Computed values

[DFT (r2SCAN)] In-Ga-Zn oxide (amorphous, 1:3:6 metal atomic ratio), O atom (bonded to 1 Ga and 3 Zn; 3.78 Å from the defect) at interstitial H (charge +1; as a hydroxyl; nearest metals Zn at 2.4 Å, Ga at 2.4 Å, Ga at 2.5 Å, Ga at 2.5 Å and Zn at 2.6 Å) (remark: such values missed their lab check; a learned potential made the glass; includes a lasting rearrangement of the glass): ¹⁷O quadrupole coupling constant (C_Q) = 2.76 MHz, electric-field-gradient (EFG) asymmetry η = 0.78
[LAK on r2SCAN geometries] non-crystalline Ga-Zn oxide of metal composition Ga:Zn = 2:1, O atom (bonded to 1 Ga and 2 Zn at 1.85 to 1.92 Å), defect-free quenched configuration #1 (remark: such values missed their lab check; a learned potential made the glass): ¹⁷O quadrupole coupling constant (C_Q) = 4.29 MHz
[DFT (r2SCAN)] amorphous InGaZnO₄ with a low mass density of 5.24 g cm⁻³, O atom (neighbours Ga at 1.85 Å (which has 4 O), Zn at 1.93 Å (4 O), In at 2.17 Å (6 O); 3.27 Å from the defect) at an O vacancy (charge 0; the missing O was bonded to 1 Ga and 2 Zn; nearest metals Ga at 1.6 Å, Zn at 1.7 Å, Zn at 2.1 Å, Zn at 2.9 Å and Ga at 3.0 Å) (remark: such values missed their lab check; a learned potential made the glass; includes a lasting rearrangement of the glass): ¹⁷O quadrupole coupling constant (C_Q) = 4.26 MHz, electric-field-gradient (EFG) asymmetry η = 0.39
[LAK on r2SCAN geometries] amorphous In-Ga-Zn oxide (In:Ga:Zn = 10:1:1), O atom (bonded to 3 In and 1 Zn; 2.86 Å from the defect) at an O vacancy holding two H (charge +2; as one H on metal and a hydroxyl; the missing O was bonded to 3 In and 1 Zn; nearest metals In at 1.9 Å, In at 2.3 Å, Zn at 2.6 Å, In at 2.8 Å and In at 3.4 Å) (remark: such values missed their lab check; a learned potential made the glass; the sign means little, as η is near 1): ¹⁷O quadrupole coupling constant (C_Q) = -3.81 MHz
[HSE06 on r2SCAN geometries] Ga₂O₃ in the amorphous phase, O atom (bonded to 3 Ga; 2.33 Å from the defect) at an O vacancy (charge +2; the missing O was bonded to 3 Ga; nearest metals Ga at 2.4 Å, Ga at 2.5 Å, Ga at 2.6 Å, Ga at 3.5 Å and Ga at 3.5 Å) (remark: such values missed their lab check; a learned potential made the glass; includes a lasting rearrangement of the glass): ¹⁷O quadrupole coupling constant (C_Q) = 3.96 MHz
[DFT (r2SCAN)] non-crystalline Ga-Zn oxide of metal composition Ga:Zn = 1:1, O atom (bonded to 2 Ga and 1 Zn; to 2 Ga and 2 Zn without the defect; 3.58 Å from the defect) at interstitial H (charge -1; as a hydroxyl; nearest metals Ga at 2.4 Å, Zn at 2.4 Å, Zn at 2.7 Å, Zn at 3.1 Å and Zn at 3.2 Å) (remark: such values missed their lab check; a learned potential made the glass; metals trap two of the electrons, and in HSE06 such forms are almost never as stable as charge +1; includes a lasting rearrangement of the glass): ¹⁷O quadrupole coupling constant (C_Q) = 4.24 MHz, electric-field-gradient (EFG) asymmetry η = 0.46
[HSE06 on r2SCAN geometries] non-crystalline Ga-Zn oxide of metal composition Ga:Zn = 1:2, O atom (bonded to 2 Ga and 2 Zn at 1.88 to 2.09 Å), defect-free quenched configuration #2 (remark: such values missed their lab check; a learned potential made the glass): ¹⁷O quadrupole coupling constant (C_Q) = -1.92 MHz
[HSE06 on r2SCAN geometries] In-Ga-Zn oxide (amorphous, 4:2:3 metal atomic ratio), O atom (bonded to 1 In, 1 Ga and 2 Zn; 2.77 Å from the defect) at an O vacancy holding one H (charge +1; as H on metal; the missing O was bonded to 1 In, 1 Ga and 2 Zn; nearest metals Zn at 1.9 Å, Zn at 2.0 Å, Ga at 2.9 Å, Ga at 3.0 Å and In at 3.7 Å) (remark: such values missed their lab check; a learned potential made the glass; includes a lasting rearrangement of the glass): ¹⁷O quadrupole coupling constant (C_Q) = 3.39 MHz
[LAK on r2SCAN geometries] amorphous In-Ga-Zn oxide (In:Ga:Zn = 2:1:1), O atom (bonded to 2 In and 1 Ga; 2.91 Å from the defect) at interstitial H (charge -1; as H on metal; nearest metals Zn at 1.7 Å, Zn at 1.7 Å, In at 2.5 Å, Ga at 3.0 Å and Zn at 3.2 Å) (remark: such values missed their lab check; a learned potential made the glass; usually not the lowest form at this charge): ¹⁷O quadrupole coupling constant (C_Q) = 3.86 MHz
[DFT (r2SCAN)] amorphous In-Ga oxide (In:Ga = 1:5), O atom (bonded to 3 Ga; 1.90 Å from the defect) at interstitial H (charge +1; as a hydroxyl; nearest metals Ga at 2.4 Å, Ga at 2.5 Å, In at 2.7 Å, Ga at 2.8 Å and Ga at 3.0 Å) (remark: such values missed their lab check; a learned potential made the glass): ¹⁷O quadrupole coupling constant (C_Q) = 4.50 MHz, electric-field-gradient (EFG) asymmetry η = 0.48
[r2SCAN with semicore states] non-crystalline In-Zn oxide of metal composition In:Zn = 1:1, O atom (bonded to 4 In at 2.17 to 2.32 Å), defect-free quenched configuration #2 (remark: such values missed their lab check; a learned potential made the glass): ¹⁷O quadrupole coupling constant (C_Q) = -0.74 MHz
[DFT (r2SCAN)] In-Ga-Zn oxide (amorphous, 3:2:1 metal atomic ratio), O atom (bonded to 2 Ga and 1 Zn at 1.85 to 1.97 Å), defect-free quenched configuration #1 (remark: such values missed their lab check; a learned potential made the glass): ¹⁷O quadrupole coupling constant (C_Q) = 3.70 MHz, electric-field-gradient (EFG) asymmetry η = 0.29